DFT results

gallium nitride, Mn–vacancy defect pair (Mn_Ga–V_N), charge -1, spin 2, about C1 symmetry, nucleus: Ga with 3 N at 1.95 to 1.98 Å, 2.83 Å from the atom with the most spin by HSE06 (remark: may be spin-contaminated; the isotropic part lacks core polarization) → smallest-magnitude principal value of the ⁶⁹Ga hyperfine tensor -64.4 MHz, intermediate-magnitude principal value of the ⁶⁹Ga hyperfine tensor -67.4 MHz, largest-magnitude principal value of the ⁶⁹Ga hyperfine tensor -75.4 MHz